First-principles data

Crystal, System, Method, Remark, Defect formation energy [eV]
W2MoS4Se2, "neutral Se on the W site (next to 4 S and 2 Se) in a sheet, 27-atom supercell, referenced to the pure elements", PW91, doubtful: it includes the strain energy of another functional's geometry, 6.1